First-principles data

## Fe₂Pt₅Ni₃ intermetallic (C2/m, No. 12), ε_[010] = -1%, uniaxial
EAM (force field) results
energy relative to the unstrained cell: 0.287 meV/atom
uniaxial stress, positive in tension: -0.716 GPa

## CCsFO₃Sr (P6̄m2, No. 187), (112̄0) biaxial strain, ε∥ = -3%, ε⊥ = 0
r2SCAN results
energy relative to the unstrained cell: 14.03 meV/atom
mean in-plane stress, positive in tension: -4.191 GPa

## hafnium zirconium oxide Hf₃ZrO₈ (P4̄m2, No. 115), biaxial ε∥ = -2%, (110) plane
MACE-MPA-0 (machine-learned potential) results
energy relative to the unstrained cell: 12.06 meV/atom
mean in-plane stress, positive in tension: -8.948 GPa

## Hg₄Mg₂SSe₅ (P3m1, No. 156), biaxial ε∥ = -3%, (0001) plane
SevenNet-l3i5 (machine-learned potential) results
energy relative to the unstrained cell: 12.36 meV/atom
mean in-plane stress, positive in tension: -2.323 GPa

## In3AlAs2Sb2 (P-4m2), +1.2% uniaxial strain along [100]
BEEF-vdW results
energy relative to the unstrained cell: 0.735 meV/atom
uniaxial stress, positive in tension: 0.669 GPa

## Ge₄Se₃SnTe₂ (I4mm, No. 107), biaxial ε∥ = -1%, (110) plane
MACE-MPA-0 (machine-learned potential) results
energy relative to the unstrained cell: 1.812 meV/atom
mean in-plane stress, positive in tension: -1.147 GPa

## IrCu₄Ag intermetallic (P3m1, No. 156), ε_[112̄0] = +2%, uniaxial
SevenNet-l3i5 (machine-learned potential) results
energy relative to the unstrained cell: 2.157 meV/atom
uniaxial stress, positive in tension: 2.444 GPa

## HfSiO4 (F-43m), +2.4% uniaxial strain along [110], other dimensions held
PBEsol results
energy relative to the unstrained cell: 5.886 meV/atom
uniaxial stress, positive in tension: 3.425 GPa

## CGe₅Si₄ (Imm2, No. 44), biaxial ε∥ = +1.5%, (001) plane
MACE-MPA-0 (machine-learned potential) results
energy relative to the unstrained cell: 2.709 meV/atom
mean in-plane stress, positive in tension: 1.475 GPa

## MoSe₂ (molybdenum(IV) selenide) (C2/m, No. 12), biaxial ε∥ = +1.5%, (100) plane
LDA results
energy relative to the unstrained cell: 5.153 meV/atom
mean in-plane stress, positive in tension: 2.727 GPa

## C₆H₈N₁₀O₁₀ (P1̄, No. 2), biaxial ε∥ = +1.6%, (010) plane
rVV10 results
energy relative to the unstrained cell: 0.576 meV/atom
mean in-plane stress, positive in tension: 0.609 GPa

## Ni₅Cu₂Au₂ intermetallic (Immm, No. 71), biaxial ε∥ = -1%, (001) plane
PET-OMat-S (machine-learned potential) results
energy relative to the unstrained cell: 2.056 meV/atom
mean in-plane stress, positive in tension: -2.615 GPa

## Pd2AuTe6 (P-31m), +1.2% biaxial strain in the (0001) plane
PET-OMAD-S (machine-learned potential) results
energy relative to the unstrained cell: 2.122 meV/atom
mean in-plane stress, positive in tension: 1.154 GPa

## CoPt₂ intermetallic (I4/mmm, No. 139), biaxial ε∥ = +1%, (001) plane
MACE-MPA-0 (machine-learned potential) results
energy relative to the unstrained cell: 2.837 meV/atom
mean in-plane stress, positive in tension: 3.084 GPa

## Br₅ClCrCs₂ (I4mm, No. 107), biaxial ε∥ = -2.4%, (001) plane
PET-OMat-S (machine-learned potential) results
energy relative to the unstrained cell: 1.454 meV/atom
mean in-plane stress, positive in tension: -0.290 GPa

## L21 Fe₂GaTi, biaxial ε∥ = -0.75%, (001) plane
MACE-MPA-0 (machine-learned potential) results
energy relative to the unstrained cell: 1.071 meV/atom
mean in-plane stress, positive in tension: -1.832 GPa